At the harmonic transition-state theory on rev-vdW-DF2 level, the surface step cyclo-CH₂CHCHCH₂CHCHCHCH* → cyclo-CCH₂CHCHCHCHCH₂CH* + H* on θ-CuAl₂(101) (Al/Cu termination) (remark: this method missed its lab check on barriers; the surface itself rearranges) shows a base-10 logarithm of the forward reaction rate constant in s⁻¹ at 200 °C of 2.6, a base-10 logarithm of the forward reaction rate constant in s⁻¹ at 300 °C of 4.4, a base-10 logarithm of the forward reaction rate constant in s⁻¹ at 400 °C of 5.7 and a 300 °C reverse rate constant per site at unit coverages, log10(k/s⁻¹) of 3.6. At the harmonic transition-state theory on RPBE//rev-vdW-DF2 level, the reaction Ir(acac)(CO)₂* → Ir(CH₃C(O)CC(CH₃)O)(CO)₂* + H* on Ir(111) precovered with 11.2 Al per nm² (1.61 nm² cell, acac: acetylacetonate) (remark: the surface itself rearranges; a bond is so stretched that an adsorbate may be little more than its pieces; the layer rearranges into a higher form than its reference, and a lower one may exist; it may split as it lands; the barrier may be far too high, as the path may not begin at the reactant's lowest pose; the search may have missed a lower arrangement of the layer; the barrier may be too low, as DFT didn't follow the whole path; may be too fast, as any rise to the separated fragments isn't counted) shows a base-10 logarithm of the forward reaction rate constant in s⁻¹ at 200 °C of -4.5, a base-10 logarithm of the forward reaction rate constant in s⁻¹ at 300 °C of -1.6 and a base-10 logarithm of the forward reaction rate constant in s⁻¹ at 400 °C of 0.5. According to harmonic transition-state theory on optB88-vdW//rev-vdW-DF2, the reaction MoHCp(CO)3* + O* → MoH(cyclo[CCHCHCHCH])(CO)3* + OH* on Mo(110) precovered with 11.4 O per nm² (lateral cell area: 1.75 nm²) (remark: the same calculation in rev-vdW-DF2 missed its lab check on clean surfaces' barriers; a bond is so stretched that an adsorbate may be little more than its pieces; it may split as it lands; the layer rearranges into a lower form than its reference; the layer has a lower arrangement that the search missed; the barrier may be far too high, as the path may not begin at the reactant's lowest pose; the layer rearranges into a higher form than its reference, and a lower one may exist; may be too fast, as any rise to the separated fragments isn't counted) has a 200 °C forward rate constant per site at unit coverages, log10(k/s⁻¹) of -12.7, a 300 °C forward rate constant per site at unit coverages, log10(k/s⁻¹) of -8.3 and a 400 °C forward rate constant per site at unit coverages, log10(k/s⁻¹) of -5.2. At the harmonic transition-state theory on RPBE//rev-vdW-DF2 level, the dissociation of adsorbed CH₃CH(CH₃)OH into CH₃CH(CH₂)OH* and H* on Ru(0001) bearing 1.3 hexafluoroacetylacetonate per nm² (1.59 nm² cell, hfac: hexafluoroacetylacetonate) (remark: may be too fast, as any rise to the separated fragments isn't counted) shows a base-10 logarithm of the forward reaction rate constant in s⁻¹ at 200 °C of 4.1, a base-10 logarithm of the forward reaction rate constant in s⁻¹ at 300 °C of 5.5 and a base-10 logarithm of the forward reaction rate constant in s⁻¹ at 400 °C of 6.5. At the harmonic transition-state theory on RPBE//rev-vdW-DF2 level, decomposition of adsorbed CHCHCCH to adsorbed C₂H₂ and adsorbed CHC on Hf/N-terminated HfN(100) shows a base-10 logarithm of the forward reaction rate constant in s⁻¹ at 200 °C of -1.3, a base-10 logarithm of the forward reaction rate constant in s⁻¹ at 300 °C of 1.3, a base-10 logarithm of the forward reaction rate constant in s⁻¹ at 400 °C of 3.1 and a 300 °C reverse rate constant per site at unit coverages, log10(k/s⁻¹) of 4.5. According to harmonic transition-state theory on optB88-vdW//rev-vdW-DF2, the Langmuir–Hinshelwood step Ti(CH₃)Cl₃* + H* → Ti(CH₃)Cl₂* + HCl* on H-precovered (17.1 H per nm²), Al-terminated Al₃Ti(110) (lateral cell area: 1.4 nm²) (remark: the same calculation in rev-vdW-DF2 missed its lab check on clean surfaces' barriers; the barrier may be too high, as the path starts above the reactants' lowest state; the surface itself rearranges; the layer rearranges into a higher form than its reference, and a lower one may exist; the search may have missed a lower arrangement of the layer; a lower path, on which other bonds change too, may exist; may be too fast, as any rise to the separated fragments isn't counted) has a 200 °C forward rate constant per site at unit coverages, log10(k/s⁻¹) of -13.2, a 300 °C forward rate constant per site at unit coverages, log10(k/s⁻¹) of -8.8 and a 400 °C forward rate constant per site at unit coverages, log10(k/s⁻¹) of -5.7. At the harmonic transition-state theory on RPBE//rev-vdW-DF2 level, the reaction Rh(acac)(cod)* + O* → Rh(cyclo[CCH2CH2CHCHCH2CH2CH])(acac)* + OH* on Rh(100) (acac: acetylacetonate, cod: 1,5-cyclooctadiene) shows a 200 °C forward rate constant per site at unit coverages, log10(k/s⁻¹) of 7.4, a 300 °C forward rate constant per site at unit coverages, log10(k/s⁻¹) of 8.3, a 400 °C forward rate constant per site at unit coverages, log10(k/s⁻¹) of 8.9 and a 300 °C reverse rate constant per site at unit coverages, log10(k/s⁻¹) of 3.8. According to harmonic transition-state theory on r2SCAN+rVV10//rev-vdW-DF2, the bond scission of adsorbed CH₂CHCH that gives CH₂CHC* and H* on platinum (111) (remark: the same calculation in rev-vdW-DF2 missed its lab check on barriers) has a base-10 logarithm of the forward reaction rate constant in s⁻¹ at 200 °C of 10.4, a base-10 logarithm of the forward reaction rate constant in s⁻¹ at 300 °C of 10.9, a base-10 logarithm of the forward reaction rate constant in s⁻¹ at 400 °C of 11.3 and a 300 °C reverse rate constant per site at unit coverages, log10(k/s⁻¹) of 7.2. At the harmonic transition-state theory on rev-vdW-DF2 level, the dissociation of adsorbed SiCl₂N(CH₃)₂ into adsorbed N(CH₃)₂ and SiCl₂ on Ni/Si-terminated NiSi(010) (lattice parameters b < a < c) (remark: this method missed its lab check on barriers) shows a base-10 logarithm of the forward reaction rate constant in s⁻¹ at 200 °C of 7.9, a base-10 logarithm of the forward reaction rate constant in s⁻¹ at 300 °C of 8.7, a base-10 logarithm of the forward reaction rate constant in s⁻¹ at 400 °C of 9.3 and a 300 °C reverse rate constant per site at unit coverages, log10(k/s⁻¹) of 5.3. At the harmonic transition-state theory on r2SCAN+rVV10//rev-vdW-DF2 level, the reaction Mo((CH3)3CN)2(N(CH3)2)2* → Mo((CH3)3CN)2(CH3NCH2)(N(CH3)2)* + H* on Si-terminated tetragonal MoSi2(112) precovered with 2.4 N(CH3)2 per nm² (lateral cell area: 1.65 nm²) (remark: the same calculation in rev-vdW-DF2 missed its lab check on clean surfaces' barriers; may be too fast, as any rise to the separated fragments isn't counted) shows a base-10 logarithm of the forward reaction rate constant in s⁻¹ at 200 °C of -7.5, a base-10 logarithm of the forward reaction rate constant in s⁻¹ at 300 °C of -4.2, a base-10 logarithm of the forward reaction rate constant in s⁻¹ at 400 °C of -1.8 and a log10 of the probability of reaction per impinging gas molecule at 300 °C, provided the layer does not block it of -5.5. At the harmonic transition-state theory on r2SCAN+rVV10//rev-vdW-DF2 level, the reaction Ta(HI)NI3* → TaNI3* + HI* on N-terminated ε-TaN(10-11) (remark: the same calculation in rev-vdW-DF2 missed its lab check on barriers; only an estimate, as no saddle converged) shows a base-10 logarithm of the forward reaction rate constant in s⁻¹ at 200 °C of 6.0, a base-10 logarithm of the forward reaction rate constant in s⁻¹ at 300 °C of 7.2, a base-10 logarithm of the forward reaction rate constant in s⁻¹ at 400 °C of 8.1 and a 300 °C reverse rate constant per site at unit coverages, log10(k/s⁻¹) of -2.3. According to harmonic transition-state theory on optB88-vdW//rev-vdW-DF2, the reaction Al(CH3CH(CH2)CH3)2* + NiCl2* → Al(CH3CH(CH2)CH3)2Cl* + NiCl* on Al-terminated NiAl(100) (remark: the same calculation in rev-vdW-DF2 missed its lab check on barriers) has a 200 °C forward rate constant per site at unit coverages, log10(k/s⁻¹) of 6.9, a 300 °C forward rate constant per site at unit coverages, log10(k/s⁻¹) of 7.9, a 400 °C forward rate constant per site at unit coverages, log10(k/s⁻¹) of 8.7 and a 300 °C reverse rate constant per site at unit coverages, log10(k/s⁻¹) of 7.4. According to harmonic transition-state theory on rev-vdW-DF2, the reaction HF* → F* + H* on Al-terminated Ni2Al3(10-11) (remark: this method missed its lab check on barriers) has a base-10 logarithm of the forward reaction rate constant in s⁻¹ at 200 °C of 12.4, a base-10 logarithm of the forward reaction rate constant in s⁻¹ at 300 °C of 12.4, a base-10 logarithm of the forward reaction rate constant in s⁻¹ at 400 °C of 12.4, a 300 °C reverse rate constant per site at unit coverages, log10(k/s⁻¹) of -6.2 and a log10 of the fraction of gas-phase collisions with the surface that lead to reaction at 300 °C of 0.0.